Calculated properties

According to transition-state theory on optB88-vdW//r2SCAN+rVV10 (no better than guessing on published processes), the initial uptake of GeCl4 with no inhibitor on bare Si(100), with buckled dimers (p(2×2)) versus methylated amorphous SiO2 (a model of SiOCH), with 2.8 Si-CH3 and 1.4 OH per nm² (gas-phase precursor at a pressure of 10 Pa) (remark: r2SCAN+rVV10 missed its lab check on sticking probabilities; first steps on ideal surfaces, not a film's selectivity; one patch of a glass that a learned potential made; the slab may have a lower form; this approach missed its lab check on selectivity; uptake on bare Si may be too low) has a number of orders of magnitude by which the uptake rate on bare Si exceeds that on SiOCH at 400 °C of 7.3, a number of orders of magnitude by which the uptake rate on bare Si exceeds that on SiOCH at 500 °C of 6.5 and a number of orders of magnitude by which the uptake rate on bare Si exceeds that on SiOCH at 600 °C of 5.9.